First-principles data

Within rev-vdW-DF2, a neutral Sn-on-Pt antisite in SnPtS4 (space group P3m1) (24-atom cell) is found to have a mean outward shift of the defect site's first shell of neighbours of 0.167 Å and a largest shift of a host atom of 0.183 Å.